Within DFT (r2SCAN), the (10-11) face of skutterudite Ge3Rh2Se3 is found to have a γ_surf of 0.87 J m-2.

Within DFT (r2SCAN), the neutral N vacancy (V(N)) in Ga26MgN27 (space group F-43m) is found to have a ΔM_tot per vacancy of 0.00 μ_B.

The (010) face of Al2Ca4GaO10Sc (space group P21/c) was studied in DFT (PBEsol), where its VBM depth below vacuum equals 5.91 eV.

Within DFT (r2SCAN), ZnGa8Al3As12 (space group P-42m) is found to have a V/N of 22.7 Å³/atom.

Within r2SCAN, against HSE06's band edges, interstitial H in BaYCuSe3 (space group P21/m) is found to have a donor CTL below the CB minimum of 0.42 eV, a depth of the defect's deepest level from the nearer band edge of 0.42 eV and an acceptor level above the VBM of 1.09 eV.

Within r2SCAN+U, Bi2Mg8O11 (space group C2) is found to have a magnetization M of 0.00 μ_B/atom.

Within DFT (r2SCAN), sodium tetratitanate (space group P-3c1) is found to have a magnetization M of 0.00 μ_B/atom.

Within DFT (r2SCAN), C10InN20Zn9 (space group P1) (NM calculation) is found to have a V/N of 13.4 Å³/atom.